When C on O's site next to Hf on Ga's site in beta-Ga2O3 in C2/m (charge -1, on the Ga site with 6 O at 1.94 to 2.08 Å and the O site with 4 Ga at 1.87 to 2.08 Å) is calculated with DFT (r2SCAN), the Bader charge of one Ga atom 2.6 Å from the defect center is 1.68 e, the avg. Bader charge (3 O sites, 3.1 Å from defect center) is -1.31 e, the avg. Bader charge (2 O sites, 3.2 Å from defect center) is -1.32 e, the avg. Bader charge (2 O sites, 3.8 Å from defect center) is -1.31 e and the Bader charge of one O atom 4.0 Å from the defect center is -1.31 e.